Calculated properties

Within r2SCAN+SOC, orthorhombic dicalcium silicide (remark: The undoped crystal's own electrons and holes change the coefficient by 10 μV/K or more up to 10¹⁸ per cm³ at 600 K and up to 10¹⁹ at 900 K, and the second set's often at heavier doping and lower temperature too. Those values, of which some even have their sign reversed, hang on the gap, and on giving electrons and holes the same relaxation time. r2SCAN usually makes a gap too narrow. HSE06 gives these bands a gap of 0.71 eV) is found to have an undoped Seebeck coefficient at 300 K of -272 μV/K, an undoped Seebeck coefficient at 600 K of -186 μV/K and an undoped Seebeck coefficient at 900 K of -176 μV/K.